First-principles data

Task: estimate the PBEsol result for B substituting for Si at the Σ9 (221)[1-10] symmetric tilt grain boundary in diamond-cubic Si (charge -1, one solute atom per 1.33 nm²) (remark: not checked against measurements; no finite-size charge correction).
Answer: lowest segregation energy, referenced to a substitutional site in bulk Si (negative values favour segregation) -0.15 eV